DFT results

Compound  Symmetry  Method  Result
Br2ClSc2  C2/m  r²SCAN+SOC  valence spin splitting 0.00 meV; valence spin splitting coefficient α 0.00 eV Å; conduction spin splitting 0.00 meV; conduction spin splitting coefficient α 0.00 eV Å
B2O6SnTl2  R-3m  r²SCAN+SOC  valence spin splitting 0.00 meV; valence spin splitting coefficient α 0.00 eV Å; conduction spin splitting 0.00 meV; conduction spin splitting coefficient α 0.00 eV Å
F14O10Re4Xe3  P-1  r²SCAN+SOC  valence spin splitting 0.00 meV; valence spin splitting coefficient α 0.00 eV Å; conduction spin splitting 0.00 meV; conduction spin splitting coefficient α 0.00 eV Å
Sr3Y2Ge3O12  Ia-3d  r²SCAN+SOC  valence spin splitting 0.00 meV; valence spin splitting coefficient α 0.00 eV Å; conduction spin splitting 0.00 meV; conduction spin splitting coefficient α 0.00 eV Å
Cl6GeTl2Zn  R-3  r²SCAN+SOC  valence spin splitting 0.00 meV; valence spin splitting coefficient α 0.00 eV Å; conduction spin splitting 0.00 meV; conduction spin splitting coefficient α 0.00 eV Å
Tl2MgGeSe4  I-42m  r²SCAN+SOC  valence spin splitting 0.00 meV; conduction spin splitting 0.00 meV; conduction spin splitting coefficient α 0.06 eV Å
F13K5Pb2  C2/m  r²SCAN+SOC  valence spin splitting 0.00 meV; valence spin splitting coefficient α 0.00 eV Å; conduction spin splitting 0.00 meV; conduction spin splitting coefficient α 0.00 eV Å
Cs2O2Sn  P212121  r²SCAN+SOC  valence spin splitting 0.00 meV; valence spin splitting coefficient α 0.06 eV Å; conduction spin splitting 58 meV; conduction spin splitting coefficient α 0.44 eV Å
Bi2LaO7Ta  Imma  r²SCAN+SOC  valence spin splitting 0.00 meV; valence spin splitting coefficient α 0.00 eV Å; conduction spin splitting 0.00 meV; conduction spin splitting coefficient α 0.00 eV Å
ordered Mg0.5Hg0.5S  Cm  r²SCAN+SOC  valence spin splitting 7 meV; valence spin splitting coefficient α 0.32 eV Å; conduction spin splitting 0.00 meV; conduction spin splitting coefficient α 0.12 eV Å
Sr2CaPN  P4/mmm  r²SCAN+SOC  valence spin splitting 0.00 meV; valence spin splitting coefficient α 0.00 eV Å; conduction spin splitting 0.00 meV; conduction spin splitting coefficient α 0.00 eV Å
C9H15N9OZn  Cc  r²SCAN+SOC  valence spin splitting 0.00 meV; conduction spin splitting 1 meV
KAg2YF6  R3  r²SCAN+SOC  valence spin splitting 140 meV; conduction spin splitting 0.00 meV
β-tin tungstate  -  r²SCAN+SOC  valence spin splitting 42 meV; valence spin splitting coefficient α 0.23 eV Å; conduction spin splitting 93 meV; conduction spin splitting coefficient α 0.35 eV Å
Co5Sb5V4  I-4  r²SCAN+SOC  valence spin splitting 0.00 meV; valence spin splitting coefficient α 0.07 eV Å; conduction spin splitting 0.00 meV
SrH4P2O6  P-1  r²SCAN+SOC  valence spin splitting 0.00 meV; valence spin splitting coefficient α 0.00 eV Å; conduction spin splitting 0.00 meV; conduction spin splitting coefficient α 0.00 eV Å
SrPb2GeTe4  P2/m  r²SCAN+SOC  valence spin splitting 0.00 meV; valence spin splitting coefficient α 0.00 eV Å; conduction split off energy 0.91 eV; conduction spin splitting 0.00 meV; conduction spin splitting coefficient α 0.00 eV Å
Ca3Cl8Na2  C2/m  r²SCAN+SOC  valence spin splitting 0.00 meV; valence spin splitting coefficient α 0.00 eV Å; conduction spin splitting 0.00 meV; conduction spin splitting coefficient α 0.00 eV Å
K3LaO7Si2  P63/mmc  r²SCAN+SOC  valence spin splitting 0.00 meV; valence spin splitting coefficient α 0.00 eV Å; conduction spin splitting 0.00 meV; conduction spin splitting coefficient α 0.00 eV Å
AgCeRbS3  Cmcm  r²SCAN+SOC  valence spin splitting 0.00 meV; valence spin splitting coefficient α 0.00 eV Å; conduction spin splitting 0.00 meV; conduction spin splitting coefficient α 0.00 eV Å
GaSiAsTe  P3m1  r²SCAN+SOC  valence spin splitting 0.00 meV; valence spin splitting coefficient α 0.13 eV Å; conduction spin splitting 0.00 meV; conduction spin splitting coefficient α 0.26 eV Å
F6Na2Te  P-31m  r²SCAN+SOC  valence spin splitting 0.00 meV; valence spin splitting coefficient α 0.00 eV Å; conduction spin splitting 0.00 meV; conduction spin splitting coefficient α 0.00 eV Å
Bi2O11Sr6  P1  r²SCAN+SOC  valence spin splitting 0.00 meV; conduction spin splitting 0.00 meV
AgCuSe3Zr  P21/m  r²SCAN+SOC  valence spin splitting 0.00 meV; valence spin splitting coefficient α 0.00 eV Å; conduction spin splitting 0.00 meV; conduction spin splitting coefficient α 0.00 eV Å